DFT results

r²SCAN run on cubic MgPtTe [F-43m, no. 216], Mg_Pt^{0} defect, relative to the pure elements, supercell of 24 atoms finished: E_f = 2.71 eV